Calculated properties

| crystal | space group | expt. | method | remark | formation enthalpy [eV per atom] |
|---|---|---|---|---|---|
| AlGa5Te6 | #8 | - | DFT-LDA | - | -0.35 |
| Ir2NiPt | #119 | - | RPA@r²SCAN | - | 0.00 |
| AsPd2Te | #187 | - | DFT (PBEsol) | - | -0.32 |
| ordered Mg0.5Zn0.5Se | #115 | - | RPA@r²SCAN | - | -1.19 |
| CuInLa2Si2 | #187 | - | r2SCAN meta-GGA | - | -0.62 |
| CaCoMnP2 | #119 | - | DFT (PBEsol) | - | -0.95 |
| HfNbCSn | P-6m2 | - | HSE06 hybrid DFT | - | -0.68 |
| Al2CuNiPt2Ti2 | #115 | - | optB86b-vdW | - | -0.76 |
| Ag2Br3ClCsTl | #1 | - | HSE06 hybrid DFT | - | -1.02 |
| PdV8 | #139 | - | MACE-MPA-0 (machine-learned potential) | - | -0.07 |
| AlBiTe3 | #11 | - | PET-OMAD-S+D3(BJ) (machine-learned potential) | - | -0.13 |
| AgP2Se2Tl3 | #115 | - | DFT (PBEsol) | - | 0.03 |
| CdO6Pb2Zn3 | #5 | - | r2SCAN meta-GGA | - | -1.27 |
| AlInTe4Zn | #82 | - | SCAN | doubtful: it includes the strain energy of another functional's geometry | -0.47 |
| AlGa4InSb6 | #156 | - | MACE-MPA-0 (machine-learned potential) | - | -0.15 |
| SiTa2 | #194 | SiTa2 (tetragonal, I4/mcm): formation enthalpy -125.6 kJ/mol, or -0.4339 eV/atom | HSE06 hybrid DFT | doubtful: it includes the strain energy of another functional's geometry | -0.26 |